r²SCAN run on high-temperature clinoenstatite (magnesium metasilicate), (001) face, 4.9 Å thin film finished: computed energy band gap = 4.07 eV; vs measured: bulk MgSiO3 (enstatite, Pbca): band gap 8.8 eV (300 K, normal-incidence specular reflectance)
HSE06 run on CaPbHf2O6 (Pmm2) finished: computed energy band gap = 4.56 eV
GGA-PBEsol run on monoclinic Sc2TiSiO7 (Cm), neutral V_O (site 3 of 5), vs. pure elements, 33 atoms/cell (remark: doubtful: it includes the strain energy of another functional's geometry) finished: E_form = 5.62 eV
PBE+D3(BJ) run on Sn4S4Se3Te (P3m1), neutral Sn-on-S antisite (site 3 of 4), 36-atom cell finished: average outward breathing displacement of the defect's nearest neighbours = 0.083 angstrom, largest atomic shift in the host crystal = 0.167 angstrom
GGA-PBEsol run on orthorhombic Fe4CoPt2Ni (Amm2), Ga_Pt (site 1 of 2), Ga doping level: 25% finished: N(E) within ~0.4 eV of EF = 1.034 states/eV per atom, near-EF spin polarization = -24.60 %, total spin moment ms of the cell = 24.33 Bohr magnetons, largest on-site spin moment = 2.485 Bohr magnetons
GGA-PBE run on LaC2 (lanthanum dicarbide), (001) slab, about 13 Å thick, with boron in place of the outermost carbon finished: N(E) within ~0.2 eV of EF = 0.437 states/eV per atom
PBE+D3(BJ) run on gamma-InSe (R3m), sheet, 2 layers finished: mean NN distance = 2.662 angstrom, thickness t measured between outermost atomic centres = 13.70 angstrom, average spacing between adjacent layers = 8.321 angstrom
LDA run on rhombohedral ScInO3 (R-3), (0001) face, 9.6 Å thin film finished: electron affinity χ = 3.77 eV
AM05 run on monoclinic HfSnS4 (Pc) (remark: doubtful: the gap is so narrow that the bands may be inverted) finished: harmonic mean of the directional hole effective masses = 0.550 m0
GGA-PBEsol run on tetragonal HfTi2N3 (I4/mmm) finished: bulk modulus B = 286 GPa
HSE03 run on monoclinic LuScSi2O7 (C2) (remark: doubtful: it includes the strain energy of another functional's geometry) finished: enthalpy of mixing ΔH_mix from the C2/m end members Sc2Si2O7 and Lu2Si2O7 = 1.003 meV per atom
WC run on MoSeS (molybdenum sulfide selenide), ultrathin sheet (remark: doubtful) finished: valence band maximum below the vacuum level = 5.54 eV
GGA-PBEsol run on Ba2SrHf2TiO9 (Cmmm) (remark: doubtful) finished: harmonic mean of the directional hole effective masses = 1.428 m0
r²SCAN run on trigonal Sc3InGa2N6 (P3m1), neutral Sc_In, supercell of 48 atoms finished: average outward breathing displacement of the defect's nearest neighbours = -0.033 angstrom, largest atomic shift in the host crystal = 0.051 angstrom
GGA-PBEsol run on tetragonal Hf4CN2 (I-4m2) finished: lattice constant a = 4.520 angstrom, unit-cell parameter c = 9.115 angstrom, theoretical density = 13.45 g/cm³, mean NN distance = 2.223 angstrom, shortest interatomic distance = 2.173 angstrom
GGA-PBE run on orthorhombic PbSiGe2 (Pmn2_1), (100) face, 4.2 Å thin film finished: mean NN distance = 2.555 angstrom, height difference between the highest and lowest nuclei in the film = 2.886 angstrom, shortest interatomic distance = 2.410 angstrom
SevenNet-l3i5 (machine-learned potential) run on monoclinic Pd2Ni3 (C2/m), (001) face, 10.9 Å thin film finished: γ_surf = 2.02 J/m2
GGA-PBEsol run on delta-AuSn (P63/mmc), (10-10) surface, 15.0 Å film finished: work function Φ = 4.25 eV
RPBE run on tetragonal Si5CGe4 (I-4m2), Ga_Si (site 3 of 3), Ga doping level: 20% (remark: doubtful) finished: N(E) within ~0.4 eV of EF = 0.171 states/eV per atom
PBE+D3(BJ) run on rhombohedral NaBiS2 (sodium bismuth sulfide) (R-3m), (11-20) face, 8.0 Å thin film finished: valence band maximum below the vacuum level = 4.74 eV
GGA-PBE run on ferrite (iron), (001) face, 14.2 Å thin film finished: γ_surf = 2.52 J/m2; vs measured: Fe (Im-3m): mean surface energy 1.95 J/m²
WC run on scheelite-type bismuth arsenate, neutral V_Bi, vs. pure elements, 24 atoms/cell (remark: doubtful: it includes the strain energy of another functional's geometry) finished: E_form = 8.15 eV
GGA-PBEsol run on quartz-type germania, (0001) face, 13.3 Å thin film finished: γ_surf = 0.66 J/m2
r²SCAN run on orthorhombic ThGe2 (thorium digermanide) (Cmmm), (100) face, 8.0 Å thin film finished: mean NN distance = 2.734 angstrom, height difference between the highest and lowest nuclei in the film = 6.328 angstrom, shortest interatomic distance = 2.472 angstrom
LDA run on hexagonal MoSiC2 (P6_3mc), (11-20) face, 7.8 Å thin film (remark: doubtful: it includes the strain energy of another functional's geometry) finished: γ_surf = 2.21 J/m2
GGA-PBEsol run on rock-salt sodium fluoride, Pb_Na, 1 in every 16 substituted finished: total spin moment ms of the cell = 0.999 Bohr magnetons, largest on-site spin moment = 0.238 Bohr magnetons
r2SCAN+D4 run on InGaN2 (P3m1), (11-20) surface, 6.7 Å film (remark: doubtful: it includes the strain energy of another functional's geometry) finished: γ_surf = 1.64 J/m2
r²SCAN run on tetragonal ZrTiHf2C2N2 (P4/mmm), neutral V_C, supercell of 32 atoms finished: average outward breathing displacement of the defect's nearest neighbours = 0.073 angstrom, largest atomic shift in the host crystal = 0.110 angstrom
GGA-PBE run on rhombohedral MgRuO3 (R3c) finished: formation energy per atom = -1.60 eV per atom
GGA-PBE run on Mo (Im-3m), (111) surface, 10.0 Å film finished: N(E) within ~0.2 eV of EF = 0.821 states/eV per atom
PW91 run on orthorhombic TaSi (Cmmm) finished: N(E) within ~0.4 eV of EF = 0.431 states/eV per atom
GGA-PBEsol run on Al5InN6 (C2/m) finished: average volume per atom = 9.1 Å3/atom